Simulation summary

| Compound | Space group | System | Theory | Remark | Result |
|---|---|---|---|---|---|
| ordered ZnSe0.5Te0.5 | Cm | - | MACE-MPA-0 (machine-learned potential) | - | energy relative to the P3m1 order 0.158 meV/atom |
| NiAg2Cu4 | I4mm | P = 4 GPa | PBEsol | - | change in volume -2.425 % |
| WSi | P-6m2 | - | PBE | - | volume 15.1 Å³ per atom |
| MnCo | P-6m2 | - | r2SCAN | - | density of states within about 0.2 eV of the Fermi level 1.289 states/eV per atom; mean Fermi velocity 3.184 10⁵ m/s |
| ordered W0.5Mo0.5Se2 | P-6m2 | under biaxial strain of +1.5% in the (0001) plane | LDA | - | volume 19.9 Å³ per atom |
| TiSnSe4 | - | two-dimensional crystal, +4% equibiaxial in-plane strain | rSCAN | doubtful | density of states within about 0.2 eV of the Fermi level 0.242 states/eV per atom |
| In3Ga2BN6 | P3m1 | P = 7.5 GPa | SCAN | - | calculated smallest direct gap 0.507 eV |
| Al4As3Sb | R3m | - | GFN1-xTB (tight binding) | - | lowest optical phonon at the zone centre (negative if imaginary) -26.18 cm⁻¹ |